Calculated properties

Q: What does transition-state theory on r2SCAN+rVV10 give for the reaction Si2H6(g) + Cl* → SiH3* + SiH3Cl(g) (exchange with a surface group; the two bonds swap partners) at a surface Si atom that is rebonded to a step on Cl-covered Si(001)-2×1 with rebonded SB steps (4.73 nm² cell) (remark: not checked against measurements)?
A: The log10(rate/s⁻¹) per free site from the gas at 1 Torr, 400 °C is -13.7, the log10(rate/s⁻¹) per free site from the gas at 1 Torr, 600 °C is -10.1, the log10(rate/s⁻¹) per free site from the gas at 1 Torr, 800 °C is -7.8, the log10(rate/s⁻¹) per free site from the gas at 1 Torr, 1000 °C is -6.2, the base-10 logarithm of the rate constant (s⁻¹) at 400 °C, with the adsorbed state as the initial state is -5.3 and the base-10 logarithm of the rate constant (s⁻¹) at 600 °C, with the adsorbed state as the initial state is -1.4.

Q: What does transition-state theory on HSE06-D3(BJ)//r2SCAN+rVV10 with a CCSD(T) cluster correction give for the etch step (*O)3SiF + H2(g) → (*O)2SiHF + *OH (H2 breaking the Si-O back bond) on single-silanol-terminated (101) surface of α-cristobalite SiO₂ with a hydroxyl density of 4.9 nm⁻² (periodic slab with a lateral area of 1.63 nm²) (remark: r2SCAN+rVV10 missed its lab check on barriers)?
A: The log10(r/s⁻¹) for barrier crossing per vacant site from the gas at 1 Torr and 25 °C is -43.1, the log10(r/s⁻¹) for barrier crossing per vacant site from the gas at 1 Torr and 250 °C is -23.0 and the log10(r/s⁻¹) for barrier crossing per vacant site from the gas at 1 Torr and 600 °C is -12.2.